{"compound": "silicon", "system": "In_Si–Va_Si pair, charge -1, spin 1, about D3d symmetry, nucleus: Si with 4 Si at 2.36 to 2.38 Å, 3.94 Å from the atom with the most spin, mean of 6 alike", "method": "PBEsol on HSE06 geometries", "local spin population from Voronoi analysis [electrons]": 0.012}
{"compound": "4H-SiC", "space_group": "P63mc", "system": "P on Si's site next to a vacancy of C, 4H polytype, charge +2, spin 1/2, on the quasi-cubic site of C and the quasi-cubic site of Si, about C3v symmetry, nucleus: P with 3 C at 1.81 Å, part of the defect and with the most spin", "method": "r2SCAN on HSE06 geometries", "local spin population from Voronoi analysis [electrons]": 0.350}